First-principles data

At the LAK level, MgHg4Se2Te3 (R3m) (on the lattice of CdHg4Se2Te3) shows a calculated band gap Eg of 0.0 eV.
According to GW (G0W0 from r2SCAN), ordered AlP0.4Sb0.4As0.2 (P1, no. 1) has a calculated band gap Eg of 2.0 eV.
According to HSE06, In3Ti2La (P4/mmm, no. 123) (at the lattice parameters of LaSc2In3) has a calculated band gap Eg of 0.0 eV.
At the DSH level, BaSi4O9 (C2, no. 5) (at the lattice parameters of PbSi4O9) shows a calculated band gap Eg of 8.6 eV.
According to DD-RSH-CAM, TaBa2RbO5 (Immm, no. 71) has a calculated band gap Eg of 6.2 eV.
According to DD-PBE0, Ca2SnGeSe4 (P2/m) (-2.25% biaxial strain in the (001) plane, other dimensions held) has a calculated band gap Eg of 1.4 eV.
According to HLE17, HfAl2ZnO6 (R3, no. 146) has a calculated band gap Eg of 5.3 eV.
According to DD-PBE0, Cu2AgFrSe2 (C2/m, no. 12) has a calculated band gap Eg of 3.1 eV.
At the HSE06 level, Rb2SCl6 (Fm-3m, no. 225) shows a calculated band gap Eg of 2.9 eV.
According to LAK, MoVS4 (Pm, no. 6) (at the lattice parameters of ZrMoS4) has a calculated band gap Eg of 0.0 eV.
According to HSE06, PtBa4P (P2/m, no. 10) (+0.5% (010) biaxial strain) has a calculated band gap Eg of 0.0 eV.
According to PBEsol+D3(BJ), Rb3BrI2 (P-3m1, no. 164) has a calculated band gap Eg of 3.9 eV.